Simulation summary

| crystal | space group | system | method | remark | migration barrier (within the (001) plane) [eV] |
|---|---|---|---|---|---|
| AlCTi2 | P6_3/mmc | migration of the Al vacancy, host-atom diffusion | PBEsol on r²SCAN geometries | not checked against measurements; activation energies built on it missed their lab check | 0.85 |